monoclinic InSb$_2$S$_4$Cl (space group C2/m), point defect $\mathrm{Mg_{In}}$; r²SCAN+rVV10 with HSE06 band edges; (0/-) charge transition level above the VBM: 0.01 eV; (0/-) charge transition level below the CBM: 2.19 eV
ceria (CeO$_2$) (space group Fm$\bar{3}$m), point defect $\mathrm{H_{i}}$; r²SCAN with HSE06 band edges; number of unpaired electrons (q = +1): 0.00; number of unpaired electrons (q = 0): 1; number of unpaired electrons (q = -1): 0.00